Task: estimate the r2SCAN+rVV10 result for yttrium bismuth chloride (YBiCl<sub>6</sub>) [Amm2].
Answer: density-of-states mass of the electrons 0.70 mₑ, electron mass in the lightest direction 0.40 mₑ, electron mass in the heaviest direction 1.28 mₑ, electrons' distance to the next band at their edge 0.94 eV, density-of-states mass of the holes 2.59 mₑ and hole mass in the lightest direction 1.56 mₑ

Task: estimate the DFT (r2SCAN) result for indium tin fluoride (InSnF<sub>3</sub>) [P-1].
Answer: density-of-states mass of the electrons 1.33 mₑ, electron mass in the lightest direction 0.55 mₑ, electron mass in the heaviest direction 2.94 mₑ, electrons' distance to the next band at their edge 1.11 eV, density-of-states mass of the holes 1.81 mₑ and hole mass in the lightest direction 0.75 mₑ

Task: estimate the DFT (r2SCAN) result for Cd(BF<sub>4</sub>)I [C2].
Answer: density-of-states mass of the electrons 0.61 mₑ, electron mass in the lightest direction 0.29 mₑ, electron mass in the heaviest direction 1.07 mₑ, electrons' distance to the next band at their edge 3.24 eV, density-of-states mass of the holes 9.06 mₑ and hole mass in the lightest direction 3.20 mₑ

Task: estimate the r2SCAN+rVV10 result for InRbCl2F2 [P4/mmm].
Answer: density-of-states mass of the electrons 0.43 mₑ, electron mass in the lightest direction 0.29 mₑ, electron mass in the heaviest direction 0.53 mₑ, electrons' distance to the next band at their edge 3.03 eV, density-of-states mass of the holes 1.79 mₑ and hole mass in the lightest direction 0.71 mₑ